Formula	Space group	Method	Result
K2UTiS6	Cm	r²SCAN	r²SCAN energy gap without spin-orbit interaction 0.41 eV
La$_{3}$C$_{2}$I$_{3}$	C222$_{1}$, no. 20	r2SCAN+rVV10	mean Bader charge on lanthanum atoms 1.61 e; mean Bader charge on carbon atoms -1.32 e; mean Bader charge on iodine atoms -0.73 e
CsYTiS$_{4}$	P2$_{1}$/m, no. 11	r2SCAN+rVV10 shifted to the HSE06 gap	n(589 nm, E ⊥ ab) 2.35; RI at 589 nm (along b) 2.38; RI at 589 nm (along a) 2.49
γ-Ca$_{3}$(PO$_{4}$)$_{2}$	-	r2SCAN shifted to the HSE06 gap	photon energy at which the direct absorption coefficient reaches 1 μm⁻¹ 7.75 eV; theoretical absorption threshold measured from the band-gap energy 0.27 eV; photon energy at which the direct absorption coefficient reaches 10 μm⁻¹ 7.93 eV; optical absorption coefficient for vertical transitions at a wavelength of 589 nm 0.00 per μm; ideal solar cell efficiency η (thickness L = 0.5 μm, direct absorption) 0.0 %
C$_{5}$H$_{4}$ClN$_{3}$O$_{2}$	Pnma, no. 62	r2SCAN+rVV10	E$_{f}$ -0.14 eV/atom
Dy$_{7}$Co$_{4}$InGe$_{12}$	P4/m, no. 83	r²SCAN	unscreened plasma energy of the conduction electrons 2.44 eV; smallest eigenvalue of the unscreened plasma frequency tensor 1.64 eV; position of the lowest plasmon resonance 16.34 eV; solar energy absorption of an opaque layer 47 %; luminous transmittance of a 10 nm thick film 21 %; energy width ΔE of the hyperbolic window 0.00 eV
SrCaBiSbO6	P222	r²SCAN	Sb quadrupolar coupling magnitude 12.2 MHz; highest-frequency Sb NQR line 3.42 MHz
La$_{2}$NiPd	P2$_{1}$/m, no. 11	r²SCAN	cell volume per atom 24.2 Å³/atom
RbGdP2S6	P-1	r2SCAN+rVV10	average Bader volume of Rb 26.0 Å^3; average Bader volume of Gd 17.2 Å^3; average Bader volume of P 10.8 Å^3; average Bader volume of S 29.5 Å^3
Ni$_{3}$PtSi$_{2}$	P4mm, no. 99	r²SCAN	cell volume per atom 12.0 Å³/atom
WCrB	Pmma	r²SCAN	average Bader volume of W 13.7 Å^3; average Bader volume of Cr 9.5 Å^3; average Bader volume of B 9.0 Å^3
Ag$_{2}$PbAlF$_{8}$	P$\bar{1}$, no. 2	r²SCAN	CBM effective mass 6.20 mₑ
PrNdO$_{2}$Br$_{2}$	P4mm, no. 99	r2SCAN+rVV10	splitting of the top two valence bands 0.00 eV
K$_{2}$BaZn$_{2}$Se$_{4}$	C2/m, no. 12	r2SCAN+rVV10 shifted to the HSE06 gap	long-wavelength refractive index 2.14; ion-clamped dielectric constant 4.58; refractive index n (λ = 589 nm) 2.26; birefringence Δn at long wavelengths 0.057; birefringence Δn at 589 nm 0.061; photon energy at which the direct absorption coefficient reaches 1 μm⁻¹ 2.84 eV
CsCoAmS3	Cmcm	r2SCAN+rVV10	mean Bader charge on cesium atoms 0.82 e; mean Bader charge on cobalt atoms 0.80 e; mean Bader charge on americium atoms 1.71 e; mean Bader charge on sulfur atoms -1.11 e
Ca2Pd3PtSi4	P-4m2	r²SCAN	K$_{0}$ 117 GPa
MgAgIn	P$\bar{6}$m2, no. 187	r²SCAN	average Bader volume of Mg 7.2 Å^3; average Bader volume of Ag 26.4 Å^3; average Bader volume of In 28.8 Å^3
Ta12WO33	C2	r²SCAN	elastic modulus c$_{46}$ 2.2 GPa
hexagonal K$_{2}$MnF$_{6}$	-	HSE06	theoretical VBM–CBM gap 5.73 eV
Fr$_{5}$KBr$_{6}$	C2/m, no. 12	r2SCAN+rVV10	closest K–Br contact distance 3.38 Å; closest Fr–Br contact distance 3.62 Å
LaIrB	Cmce, no. 64	r²SCAN	real part ε$_{1}$ of the complex permittivity for 633 nm light 5.7; imaginary part of the dielectric function at 633 nm 15
TlAc(SeO4)2	C2/m	HSE06	theoretical E$_{g}$^dir 5.42 eV; theoretical energy gap including spin-orbit interaction 5.28 eV; theoretical minimum vertical band gap in the presence of SOC 5.37 eV
Ti3Ir3Ge2Si	P-62m	r²SCAN	modulus of rigidity (G) 103 GPa; elastic modulus (E) 268 GPa; lateral contraction ratio ν 0.30; density ρ 11.1 g/cm3; B 219 GPa; universal elastic anisotropy (A$_{U}$) 0.04
K$_{9}$Eu$_{3}$Si$_{12}$O$_{32}$F$_{2}$	P$\bar{1}$, no. 2	r²SCAN	theoretical VBM–CBM gap 0.83 eV